Simulation summary

iridium silicide (IrSi) (space group Pnma), Cu_i migration, lattice parameters b < a < c by r²SCAN (remark: not checked against measurements) => diffusion barrier along [010] 1.13 eV, migration barrier within the (100) plane 1.54 eV, 3D migration barrier 1.62 eV, transition-state solution energy of Cu, highest saddle, vs. elemental bulk Cu 2.73 eV
substitutional Nb at a lattice site 0.7 Å below the stepped Rh(211) surface by RPBE on rescaled rev-vdW-DF2 geometries (remark: the same calculation in rev-vdW-DF2 missed its lab check on pure metals) => substitution energy of Nb for Rh relative to bulk Nb and bulk Rh -1.71 eV, ΔE_seg (this site minus the equivalent site at 4.5 Å depth) -0.06 eV
homogeneous gas-phase protolytic reaction between BCl(NH2)2 and NH3 producing B(NH2)3 and HCl by ωB97M-V//ωB97X-D3(BJ) => Eckart tunneling correction factor for the highest transition state at 100 °C 1, Eckart tunneling correction factor for the highest transition state at 200 °C 1, Eckart tunneling correction factor for the highest transition state at 300 °C 1, Eckart tunneling correction factor for the highest transition state at 400 °C 1
InGaZnO4 (space group P2/m), Hf on In's site next to W on In's site, with its cations ordered, on the In site with 6 O neighbours at a mean 2.19 Å and the In site with 6 O neighbours at a mean 2.19 Å, net spin 1 μB at charge +3 and 2 μB at charge +2, in a metastable form at charge +2 by DD-r2SCAN (remark: the pair isn't bound at some charges; such values missed their lab check) => vertical emission energy for radiative capture of an electron by the defect in charge state +3 0.06 eV, vertical electron photoionization energy of the defect in charge state +2 2.17 eV, vertical emission energy for radiative capture of a hole by the defect in charge state +2 1.91 eV, vertical photoionization energy for hole emission from charge state +3 4.02 eV